Simulation summary

compound	symmetry	system	experiment	functional	remark	result
Nb8SrO14	Pbam	Cu interstitial	-	r2SCAN	may include the filling of a band	binding energy of a single interstitial Cu atom -2.32 eV
wurtzite zinc oxide	P63mc	Xe interstitial	-	the study of a defect in DD-RSH-CAM (with r²SCAN's lattice and size correction)	-	donor level below the CBM (DD-RSH-CAM) 0.94 eV; deepest defect level from the nearest band edge (DD-RSH-CAM) 1.86 eV
sodium chloride	F-43m	-	NaCl (Fm-3m): density = 2.16 g/cm³ (300 K), cohesive energy = 640.15 kJ/mol, or 3.3174 eV per atom (enthalpy of atomisation at 298 K)	r2SCAN	-	mass density 1.65 g/cm3; formation energy with respect to competing phases 113 meV/atom; E_coh 3.17 eV per atom
AgSbTe	C2/m	-	-	r²SCAN+rVV10	-	formation energy of the most stable exchange antisite pair 0.50 eV
Cd11Hg12CuO24	C2/m	-	-	r2SCAN	-	K0 60 GPa
ordered CdSn0.5Ge0.5P2	I-4	(100) face	-	the study of adsorption in HSE06+D4 (starting from r²SCAN+rVV10's structures)	-	CO adsorption energy (HSE06+D4) -0.70 eV
CrCa2O4	Pbca	(103) face	-	r²SCAN+U	-	E_surf 1.14 J m-2
ordered Ba1.875Ca0.125CuO3	C2	-	-	r²SCAN+U	-	K0 91 GPa